* rhombohedral Pt2Te3 in R-3m, no. 166: optB86b-vdW net magnetization 0.0 μB per atom
* LiCaAl3N4 in I41/a: HSE06 net magnetization 0.0 μB per atom
* tetragonal CdZnSn2Sb4 in I-4, no. 82: HSE06+D3 net magnetization 0.0 μB per atom
* rhombohedral HgGa4Sb4Te in R3m, no. 160: HSEsol net magnetization 0.0 μB per atom